Simulation summary

According to PBEsol, Zr6FeTe2 [P-62m] (+1.5% (0001) biaxial strain) has a density of states within about 0.2 eV of the Fermi energy of 0.757 states/eV per atom.

According to r²SCAN+rVV10, Li2OsFeN6 [R-3] (at 4 GPa) has a density of states within about 0.2 eV of the Fermi energy of 0.372 states/eV per atom, a spin polarization around the Fermi energy of -53.26 % and a largest local magnetic moment (spin contribution) of 2.131 μ_B.

According to PBE, a 2D sheet of TaPtS3Se has a density of states within about 0.2 eV of the Fermi energy of 0.621 states/eV per atom.

At the LAK level, TaCrC2 [P4/mmm] (at 5 GPa) shows a density of states within about 0.2 eV of the Fermi energy of 0.199 states/eV per atom, an average Fermi velocity of 6.457 10⁵ m/s, a spin polarization around the Fermi energy of 19.82 % and a largest local magnetic moment (spin contribution) of 2.552 μ_B.

According to PBE, CoAl2 [P-3m1] has a density of states within about 0.2 eV of the Fermi energy of 0.583 states/eV per atom, an average Fermi velocity of 4.767 10⁵ m/s, a spin polarization around the Fermi energy of -6.92 % and a largest local magnetic moment (spin contribution) of 0.532 μ_B.

According to PBEsol, gold dioxide [I4_1/amd] has a density of states within about 0.2 eV of the Fermi energy of 0.408 states/eV per atom.

At the PBEsol level, TaWCo3Cu [R3m] (+0.5% biaxial strain in the (0001) plane) shows a density of states within about 0.2 eV of the Fermi energy of 1.289 states/eV per atom.

At the GFN1-xTB (tight binding) level, NbWS2Se2 [P3m1] shows a density of states within about 0.2 eV of the Fermi energy of 0.764 states/eV per atom, a Voigt–Reuss–Hill shear modulus of 21.96 GPa, an E_VRH of 58.26 GPa, a c11 of 138.1 GPa, a c12 of 33.28 GPa and a c13 of 14.99 GPa.

At the PBE level, InGaSb2 [Cm] shows a density of states within about 0.2 eV of the Fermi energy of 0.414 states/eV per atom.

According to r2SCAN, PdPtSn8 [C222] has a density of states within about 0.2 eV of the Fermi energy of 0.343 states/eV per atom.

At the r²SCAN+SOC level, Pt3NiGeSi3 [Pm] (at 5 GPa) shows a density of states within about 0.2 eV of the Fermi energy of 0.254 states/eV per atom.

According to PBEsol, Mo3Al [Pm-3n] (at the lattice parameters of V3Al) has a density of states within about 0.2 eV of the Fermi energy of 0.325 states/eV per atom.

According to vdW-DF-cx, TaNbW2 [P2/m] (-2% uniaxial strain along [100]) has a density of states within about 0.2 eV of the Fermi energy of 0.644 states/eV per atom.

At the AM05 level, WCu [P4/nmm] shows a density of states within about 0.2 eV of the Fermi energy of 0.532 states/eV per atom and an average Fermi velocity of 3.962 10⁵ m/s.

According to r²SCAN+rVV10, L12 YPt3 has a density of states within about 0.2 eV of the Fermi energy of 0.638 states/eV per atom and an average Fermi velocity of 4.327 10⁵ m/s.

According to PBEsol, a sheet of MoReS2Se2 (+1.5% uniaxial strain in its plane, at right angles to a shortest lattice vector) has a density of states within about 0.2 eV of the Fermi energy of 0.462 states/eV per atom, an energy relative to the unstrained structure of 1.622 meV/atom and a uniaxial stress as force per unit width (positive for tension) of 1.232 N/m.

At the PBE level, CoNiCu [P3m1] shows a density of states within about 0.2 eV of the Fermi energy of 1.121 states/eV per atom, an average Fermi velocity of 2.909 10⁵ m/s, a spin polarization around the Fermi energy of -69.03 % and a largest local magnetic moment (spin contribution) of 1.651 μ_B.

At the PBEsol level, VW3CN3 [P3m1] (applied [11-20]–[1-100] shear of +2.25%) shows a density of states within about 0.2 eV of the Fermi energy of 0.432 states/eV per atom, an energy relative to the unstrained structure of 3.884 meV/atom and a shear stress of 5.580 GPa.

At the PBE level, α-manganese monotelluride (uniaxial [1-100] strain of -0.5%) (remark: doubtful) shows a density of states within about 0.2 eV of the Fermi energy of 0.168 states/eV per atom.

According to SCAN, L12 ScIn3 (remark: doubtful) has a density of states within about 0.2 eV of the Fermi energy of 0.477 states/eV per atom and an average Fermi velocity of 6.206 10⁵ m/s.

At the PBE+D3(BJ) level, α′-Ag3In [Pm-3m] (+1.6% (111) biaxial strain) shows a density of states within about 0.2 eV of the Fermi energy of 0.303 states/eV per atom, an average Fermi velocity of 11.99 10⁵ m/s and an average in-plane normal stress (+ tensile, − compressive) of 1.718 GPa.

According to LDA, HfNiGe2Si2 [C2] (at 5 GPa) has a density of states within about 0.2 eV of the Fermi energy of 0.533 states/eV per atom.

At the PBEsol level, TaNbP2 [Pmm2] (-0.5% uniaxial strain along [100]) shows a density of states within about 0.2 eV of the Fermi energy of 0.175 states/eV per atom, an energy relative to the unstrained structure of 0.306 meV/atom and an axial stress under uniaxial loading (tensile positive) of -1.119 GPa.

At the PBEsol level, a 2D sheet of ZrTiSe2Te2 (remark: doubtful) shows a density of states within about 0.2 eV of the Fermi energy of 0.293 states/eV per atom.